Simulation summary

Formula & Symmetry & Case & Functional & Formation energy from the elements [eV atom⁻¹] & experiment \\
\hline
cubic GdRh3 & Pm-3m, no. 221 & - & r2SCAN & -0.45 & - \\
Be16Si16BiAs15P16 & P1 & - & r2SCANh & -0.36 & - \\
tetragonal Ba23O32RbSr8 & P4/mmm, no. 123 & - & r2SCAN0 & -2.70 & - \\
rhombohedral PbNb2O6 & R3m & - & r2SCAN & -2.60 & - \\
orthorhombic Co3Hf2Si4 & Pbcn, no. 60 & - & r2SCAN & -0.70 & - \\
rhombohedral GeS3Y4 & R-3m, no. 166 & - & r2SCAN & -1.98 & - \\
tetragonal B2Hf3Ir5 & P4/mbm, no. 127 & - & r2SCAN+rVV10 & -0.89 & - \\
cubic IrPS & P213, no. 198 & - & r2SCAN & -0.87 & - \\
Sc2CoIr5B2 & P4/mbm & no spin & r2SCAN & -0.66 & - \\
tetragonal Ag2GeTe4Zn & I-4, no. 82 & - & r2SCAN+rVV10 & -0.18 & - \\
TaPd5 & C2/m & - & r2SCAN & -0.40 & - \\
hexagonal AgAl72La23 & P-6m2, no. 187 & - & r2SCAN & -0.44 & - \\
monoclinic B4Co3Fe & Pm, no. 6 & - & r2SCAN & -0.26 & - \\
monoclinic Al2Fe3Nb & C2/m, no. 12 & - & r2SCAN & -0.19 & - \\
cubic AuCa4Mg & F-43m, no. 216 & - & r2SCAN & -0.37 & - \\
monoclinic CClLa & C2/m, no. 12 & - & r2SCAN & -1.51 & - \\
tetragonal Be8Cd7O16Pb & I-4, no. 82 & - & r2SCANh & -1.98 & - \\
CuMgP2O7 & P-1 & - & r2SCAN+U+rVV10 & -2.39 & - \\
orthorhombic Ga4NiY & Cmcm, no. 63 & - & r2SCAN & -0.56 & - \\
tetragonal BaCuO5Pr2 & P4/mbm, no. 127 & - & r2SCAN+rVV10 & -2.89 & - \\
triclinic Fe4H4Li12O32P7Ta & P1, no. 1 & - & r2SCAN+U & -2.33 & - \\
triclinic B2Fe2O5 & P-1, no. 2 & - & r2SCAN & -1.99 & - \\
orthorhombic CdO3Se & Pnma, no. 62 & - & r2SCAN+rVV10 & -1.17 & CdO3Se (phase not stated): formation enthalpy -137.5 kcal/mol (298 K) \\
rhombohedral BiErTe3 & R3m, no. 160 & - & r2SCAN+rVV10 & -0.93 & - \\